Computed values

NiPd2VGe2 [P-4m2, #115] was studied in DFT (PBEsol), where its magnetic moment equals 0.4 Bohr magnetons per atom.
Within r2SCAN meta-GGA, Mn4FeRu3Ni4Ga4 [P-43m] is found to have a magnetic moment of 1.0 Bohr magnetons per atom.
the rock-salt neptunium antimonide(001) surface (18.4 Å film) was studied in PBEsol+D3(BJ)-ATM, where its magnetic moment equals 2.0 Bohr magnetons per atom.
Rh2MnSi [I4/mmm, #139] was studied in r2SCAN meta-GGA, where its magnetic moment equals 1.2 Bohr magnetons per atom.
Within HSE06 hybrid DFT, a (110) film of MnFeAl2 (about 8 Å thick, with Co for the outermost Fe) is found to have a magnetic moment of 1.4 Bohr magnetons per atom.
Within HSE06 hybrid DFT, Ni2Ca3O6 [I4/mmm, #139] is found to have a magnetic moment of 0.2 Bohr magnetons per atom.
Ga5Co4Fe [P4/mmm, #123] was studied in HSE06 hybrid DFT (remark: doubtful: the run may have ended in a false, metastable or unconverged electronic or spin state), where its magnetic moment equals 0.1 Bohr magnetons per atom.
Within DFT (PBEsol), GdAgSi [P-62m] is found to have a magnetic moment of 2.3 Bohr magnetons per atom.